DFT results

With r2SCAN+rVV10, we obtain for RbBrCl6 in C2/m a me* of 0.95 m₀.